First-principles data

Formula & observed & Method & Longitudinal sound speed [km/s] & Transverse sound velocity [km/s] & T_Debye [K] \\
\hline
C15b ZrNi₅ & Debye temperature 485 K (AuBe5 type) & r2SCAN+D4 & 6.14 & 3.37 & 486 \\